Simulation summary

| Compound | Space group | System | Method | Remark | Isotropic ²⁹Si hyperfine coupling a [MHz] | Axial ²⁹Si hyperfine coupling b (A∥ = a + 2b) [MHz] |
|---|---|---|---|---|---|---|
| 4H-SiC | P63mc | interstitial Si, 4H polytype, charge -1, spin 1/2, about C1 symmetry, nucleus: Si with 4 C at 1.83 to 1.90 Å, 2.76 Å from the atom with the most spin | HSE06 | this charge is never the stable one; the isotropic part lacks core polarization | -21.0 | -1.49 |
| alpha-quartz silica | P3<sub>2</sub>21, #154 | nitrogen at an interstitial site (N<sub>i</sub>), charge -2, spin 1/2, about C1 symmetry, nucleus: Si with 4 O at 1.68 to 1.74 Å and 1 N at 1.76 Å, 1.76 Å from the atom with the most spin | PBEsol on HSE06 geometries | this charge is never the stable one; the isotropic part lacks core polarization | 27.8 | -3.11 |
| diamond cubic silicon | - | hydrogen at an interstitial site (H<sub>i</sub>), charge 0, spin 1/2, about D3d symmetry, nucleus: Si with 4 Si at 2.35 to 2.36 Å, 4.15 Å from the atom with the most spin, mean of 6 alike | PBEsol on HSE06 geometries | this charge is never the stable one; probably depends on the cell's size; the isotropic part lacks core polarization | -6.65 | -0.07 |
| beta-silicon nitride | - | antisite silicon on the nitrogen sublattice complexed with a nitrogen-site vacancy (SiN–VN), charge -3, spin 1/2, on the N site with 3 Si at a mean 1.74 Å and the N site with 3 Si at a mean 1.74 Å, about C1 symmetry, nucleus: Si with 2 N at 1.79 to 1.83 Å and 2 Si at 2.18 to 2.34 Å, 2.34 Å from the atom with the most spin | HSE06 | the isotropic part lacks core polarization | -87.6 | -12.9 |